Simulation summary

Calculations on a freestanding sheet of HfSSe with PBEsol yield an E_vac − E_CBM of 5.04 eV.
With r²SCAN, we obtain for Sc2InN3 [P-3m1] (-1% biaxial strain in the (10-10) plane) a theoretical E_g of 1.16 eV.
Calculations on Al3PNSb [#156] with PET-OMat-S (machine-learned potential) yield an elastic constant C44 of 29.57 GPa, a Hill-averaged Poisson ratio of 0.344, a polycrystalline longitudinal sound velocity of 5.464 km s⁻¹, a transverse sound velocity v_t of the polycrystalline aggregate of 2.664 km s⁻¹ and a Debye characteristic temperature from elastic data of 331.7 K.
Calculations on Ta2VSi6 [C222] with PBEsol yield a ΔE_f of -0.57 eV per atom.
Calculations on a freestanding sheet of carbon (uniaxially strained in-plane by +4%, normal to a shortest lattice vector) with AM05 yield an E_vac − E_CBM of 4.35 eV.
With LDA, we obtain for SrTaNb2O6 [#38] a cell volume per atom of 12.3 Å^3/atom.
Calculations on Na6CS [#187] with PBEsol yield a ΔE_f of 0.15 eV per atom.
Calculations on In5PAs2Sb2 [R3m] (at 0.5 GPa) with SevenNet-0 (machine-learned potential) yield a cell volume per atom of 31.2 Å^3/atom.
Calculations on ScInN2 [#187] (uniaxial [0001] strain of +1.2%) with r2SCANh yield a theoretical minimum vertical band gap of 1.673 eV.
With HSE06, we obtain for Ba2TiZrO6 [#123] (with the lattice vectors of Ba2HfZrO6) a theoretical minimum vertical band gap of 3.327 eV.
With HSE06, we obtain for AsGa2N3 [#44] (remark: doubtful: the step to a band edge, which was taken from another method's bands, may not hold here) a theoretical minimum vertical band gap of 0.932 eV.
With PBEsol, we obtain for Pb2TiSnO6 [#25] a d_max from Ti to its first coordination shell of 2.025 Å.